Relaxed structures from a DFT study of B on Mg's site next to Ti on Mg's site in MgO (Fm-3m)

They can include metastable forms, forms that only their symmetry keeps from distorting, and reference structures, such as a clean host or a free molecule. Many lattices were held, and may come from another functional. Learned potentials proposed many of the starting structures, and made any amorphous part.

A supercell with the defect (1 B, 37 Mg, 39 O and 1 Ti atoms, charge -1, net moment 2 μB), relaxed in r2SCAN:
78
Lattice="-6.3057 4.2038 -6.3057 4.2038 6.3057 -6.3057 6.3057 -4.2038 -6.3057" pbc="T T T"
O 4.209 6.111 -16.797
Mg 2.1 4.214 -14.74
O 4.194 4.174 -14.692
Mg 6.294 4.196 -14.693
O 2.112 6.312 -14.714
O -0.071 2.105 -12.957
Mg -0.017 0.058 -12.55
Ti 1.98 2.101 -12.575
O 4.169 2.095 -12.593
Mg 6.324 2.107 -12.613
O 8.416 2.111 -12.606
Mg -0.016 4.149 -12.555
O 2.104 4.213 -12.614
Mg 4.206 4.21 -12.622
O 6.288 4.199 -12.617
O 0.013 6.311 -12.624
Mg 2.102 6.331 -12.629
O 4.199 6.287 -12.595
Mg -0.008 8.394 -12.638
B 0.98 2.099 -10.715
Mg 2.068 -0.112 -10.488
O 4.186 0.002 -10.516
Mg 6.323 0.023 -10.519
O 8.393 -0.015 -10.515
O -2.229 2.107 -10.516
Mg 4.292 2.098 -10.48
O 6.308 2.103 -10.514
Mg 8.475 2.173 -10.505
Mg -2.036 4.142 -10.505
O 4.189 4.193 -10.515
Mg 6.298 4.209 -10.508
Mg 2.075 4.317 -10.485
O 0.012 4.389 -10.493
O -2.108 6.306 -10.507
Mg -0.004 6.347 -10.502
O 2.123 6.338 -10.514
Mg 4.209 6.293 -10.519
Mg -2.123 8.356 -10.507
O 0.002 8.379 -10.517
O 2.296 2.112 -10.32
O 4.159 -2.094 -8.457
Mg 6.277 -2.099 -8.539
Mg 0.003 0.058 -8.453
Mg -2.033 2.108 -8.472
Mg 0.007 4.153 -8.45
O -4.214 6.298 -8.452
O 2.102 -0.002 -8.398
Mg 4.212 -0.005 -8.403
O 6.309 0.032 -8.449
O 4.218 2.097 -8.383
Mg 6.324 2.105 -8.401
Mg -4.211 4.188 -8.433
O -2.104 4.205 -8.403
O 2.102 4.212 -8.395
Mg 4.198 4.204 -8.395
O 6.294 4.204 -8.403
Mg -2.102 6.291 -8.408
O -0.002 6.319 -8.379
Mg 2.106 6.329 -8.391
O 4.201 6.277 -8.447
Mg 2.073 2.103 -8.288
O 0.011 2.107 -8.222
Mg 4.246 -2.097 -6.265
Mg 2.104 -0.017 -6.291
O 4.207 -0.004 -6.303
O -2.125 2.112 -6.294
Mg -0.011 2.105 -6.266
O 2.124 2.098 -6.269
Mg 4.227 2.09 -6.296
O -4.201 4.195 -6.31
Mg -2.088 4.191 -6.314
O -0.001 4.23 -6.286
Mg 2.107 4.222 -6.289
O 4.204 4.191 -6.317
O 2.088 0.007 -4.209
Mg -2.119 2.105 -4.217
O -0.009 2.108 -4.234
Mg 2.119 2.088 -4.216

A supercell with the defect (1 B, 37 Mg, 39 O and 1 Ti atoms, charge -1, net moment 2 μB), relaxed in HSE06:
78
Lattice="-6.3057 4.2038 -6.3057 4.2038 6.3057 -6.3057 6.3057 -4.2038 -6.3057" pbc="T T T"
O 4.215 6.107 -16.799
Mg 2.1 4.214 -14.74
O 4.195 4.174 -14.691
Mg 6.295 4.194 -14.691
O 2.114 6.314 -14.716
O -0.064 2.106 -12.952
Mg -0.016 0.055 -12.552
Ti 1.99 2.101 -12.592
O 4.17 2.094 -12.593
Mg 6.323 2.107 -12.611
O 8.417 2.112 -12.605
Mg -0.015 4.152 -12.558
O 2.101 4.219 -12.61
Mg 4.204 4.211 -12.623
O 6.287 4.199 -12.617
O 0.011 6.312 -12.628
Mg 2.103 6.332 -12.631
O 4.2 6.287 -12.595
Mg -0.009 8.393 -12.64
B 0.962 2.099 -10.682
Mg 2.069 -0.128 -10.49
O 4.181 0.004 -10.516
Mg 6.323 0.025 -10.519
O 8.392 -0.012 -10.515
O -2.233 2.107 -10.515
Mg 4.287 2.098 -10.484
O 6.304 2.103 -10.514
Mg 8.479 2.174 -10.505
Mg -2.033 4.141 -10.506
O 4.184 4.19 -10.515
Mg 6.297 4.208 -10.508
Mg 2.077 4.332 -10.488
O 0.018 4.391 -10.495
O -2.107 6.305 -10.508
Mg -0.004 6.347 -10.503
O 2.126 6.344 -10.514
Mg 4.211 6.296 -10.519
Mg -2.124 8.354 -10.508
O 0.003 8.373 -10.516
O 2.263 2.113 -10.33
O 4.159 -2.093 -8.457
Mg 6.279 -2.099 -8.536
O 6.308 0.034 -8.45
Mg 0.005 0.057 -8.455
Mg -2.032 2.108 -8.474
Mg 0.009 4.154 -8.451
O -4.209 6.298 -8.461
O 2.103 -0.002 -8.398
Mg 4.212 -0.006 -8.402
O 4.21 2.097 -8.389
Mg 6.323 2.106 -8.404
Mg -4.211 4.188 -8.432
O -2.102 4.204 -8.403
O 2.103 4.213 -8.395
Mg 4.197 4.205 -8.396
O 6.292 4.203 -8.404
Mg -2.101 6.29 -8.41
O 0 6.318 -8.378
Mg 2.106 6.331 -8.389
O 4.2 6.277 -8.447
Mg 2.075 2.103 -8.278
O 0.014 2.107 -8.222
Mg 4.252 -2.097 -6.262
Mg 2.104 -0.02 -6.289
O 4.208 -0.004 -6.303
O -2.124 2.112 -6.294
Mg -0.011 2.105 -6.265
O 2.125 2.097 -6.266
Mg 4.227 2.09 -6.296
O -4.204 4.191 -6.306
Mg -2.089 4.19 -6.315
O 0 4.23 -6.286
Mg 2.107 4.223 -6.287
O 4.202 4.188 -6.319
O 2.087 0.005 -4.21
Mg -2.117 2.104 -4.216
O -0.009 2.11 -4.232
Mg 2.121 2.088 -4.215

A supercell with the defect (1 B, 37 Mg, 39 O and 1 Ti atoms, charge -1, net moment 2 μB), relaxed in PBEsol:
78
Lattice="-6.3057 4.2038 -6.3057 4.2038 6.3057 -6.3057 6.3057 -4.2038 -6.3057" pbc="T T T"
O 4.205 6.115 -16.795
Mg 2.099 4.214 -14.738
O 4.194 4.175 -14.692
Mg 6.294 4.198 -14.695
O 2.111 6.31 -14.711
O -0.061 2.105 -12.955
Ti 1.98 2.101 -12.571
O 4.162 2.095 -12.592
Mg 6.325 2.108 -12.613
O 8.417 2.112 -12.606
O 2.107 4.196 -12.615
Mg 4.206 4.207 -12.622
O 6.289 4.199 -12.617
O 0.014 6.308 -12.622
Mg 2.103 6.33 -12.627
O 4.198 6.286 -12.597
Mg -0.008 8.395 -12.635
Mg -0.013 0.063 -12.544
Mg -0.012 4.143 -12.548
B 0.963 2.099 -10.737
Mg 2.066 -0.097 -10.488
O 4.189 0.001 -10.517
Mg 6.322 0.023 -10.519
O 8.392 -0.016 -10.513
O -2.227 2.108 -10.515
Mg 4.292 2.098 -10.483
O 6.31 2.103 -10.514
Mg 8.473 2.172 -10.504
Mg -2.038 4.143 -10.504
O 4.19 4.193 -10.515
Mg 6.297 4.21 -10.507
Mg 2.072 4.303 -10.486
O 0.008 4.385 -10.491
O -2.111 6.304 -10.504
Mg -0.004 6.347 -10.501
O 2.123 6.335 -10.516
Mg 4.208 6.292 -10.519
Mg -2.122 8.355 -10.506
O 0.002 8.383 -10.518
O 2.298 2.111 -10.335
O 4.161 -2.095 -8.454
Mg 6.277 -2.1 -8.54
Mg 0.004 0.058 -8.455
Mg -2.034 2.108 -8.472
Mg 0.007 4.153 -8.452
O 2.103 -0.001 -8.397
Mg 4.213 -0.004 -8.402
O 6.309 0.03 -8.446
O 4.217 2.098 -8.384
Mg 6.323 2.104 -8.399
Mg -4.211 4.189 -8.43
O -2.105 4.206 -8.402
O 2.104 4.211 -8.395
Mg 4.199 4.204 -8.395
O 6.296 4.205 -8.401
O -4.218 6.299 -8.433
Mg -2.103 6.291 -8.404
O -0.001 6.318 -8.379
Mg 2.107 6.327 -8.392
O 4.202 6.278 -8.444
Mg 2.073 2.103 -8.298
O 0.011 2.107 -8.234
Mg 4.246 -2.097 -6.264
Mg 2.104 -0.016 -6.292
O 4.207 -0.005 -6.303
O -2.125 2.113 -6.296
Mg -0.01 2.105 -6.27
O 2.124 2.098 -6.271
Mg 4.227 2.089 -6.296
O -4.198 4.212 -6.311
Mg -2.087 4.194 -6.314
O 0 4.23 -6.289
Mg 2.109 4.221 -6.289
O 4.207 4.193 -6.315
O 2.089 0.009 -4.208
Mg -2.119 2.106 -4.217
O -0.008 2.107 -4.235
Mg 2.118 2.089 -4.215

A supercell with the defect (1 B, 37 Mg, 39 O and 1 Ti atoms, charge -1, net moment 2 μB), relaxed in RPBE:
78
Lattice="-6.3057 4.2038 -6.3057 4.2038 6.3057 -6.3057 6.3057 -4.2038 -6.3057" pbc="T T T"
O 4.207 6.125 -16.796
Mg 2.1 4.214 -14.737
O 4.195 4.177 -14.693
Mg 6.294 4.198 -14.697
O 2.112 6.311 -14.711
O -0.073 2.105 -12.951
Ti 1.976 2.101 -12.567
O 4.171 2.095 -12.591
Mg 6.324 2.107 -12.613
O 8.416 2.11 -12.606
Mg -0.015 4.144 -12.55
O 2.106 4.208 -12.614
Mg 4.207 4.208 -12.621
O 6.291 4.199 -12.617
O 0.014 6.306 -12.621
Mg 2.103 6.33 -12.627
O 4.2 6.288 -12.599
Mg -0.008 8.394 -12.634
Mg -0.015 0.062 -12.546
B 0.947 2.099 -10.729
Mg 2.067 -0.094 -10.488
O 4.189 0.003 -10.517
Mg 6.322 0.022 -10.519
O 8.393 -0.013 -10.513
O -2.216 2.107 -10.516
Mg 4.292 2.099 -10.483
O 6.313 2.103 -10.513
Mg 8.473 2.172 -10.504
Mg -2.038 4.142 -10.505
O 4.19 4.192 -10.515
Mg 6.301 4.209 -10.507
Mg 2.073 4.3 -10.486
O 0.009 4.374 -10.491
O -2.109 6.303 -10.504
Mg -0.003 6.343 -10.501
O 2.123 6.335 -10.515
Mg 4.209 6.292 -10.519
Mg -2.121 8.358 -10.507
O 0.001 8.383 -10.518
O 2.288 2.111 -10.326
O 4.159 -2.095 -8.455
Mg 6.277 -2.1 -8.54
Mg 0.004 0.059 -8.454
Mg -2.034 2.107 -8.473
Mg 0.007 4.152 -8.451
O 2.104 -0.001 -8.397
Mg 4.213 -0.004 -8.401
O 6.309 0.03 -8.444
O 4.218 2.098 -8.384
Mg 6.324 2.104 -8.399
Mg -4.21 4.189 -8.43
O -2.106 4.206 -8.401
O 2.104 4.211 -8.395
Mg 4.2 4.204 -8.395
O 6.298 4.204 -8.402
O -4.216 6.3 -8.443
Mg -2.103 6.291 -8.404
O -0.002 6.316 -8.381
Mg 2.106 6.326 -8.392
O 4.203 6.278 -8.442
Mg 2.073 2.104 -8.295
O 0.011 2.107 -8.242
Mg 4.242 -2.098 -6.264
Mg 2.104 -0.016 -6.292
O 4.205 -0.003 -6.303
O -2.124 2.112 -6.298
Mg -0.01 2.105 -6.272
O 2.123 2.099 -6.27
Mg 4.227 2.089 -6.295
O -4.198 4.201 -6.31
Mg -2.087 4.194 -6.315
O 0 4.229 -6.291
Mg 2.108 4.222 -6.29
O 4.206 4.195 -6.315
O 2.091 0.008 -4.208
Mg -2.119 2.106 -4.218
O -0.008 2.107 -4.236
Mg 2.118 2.089 -4.215
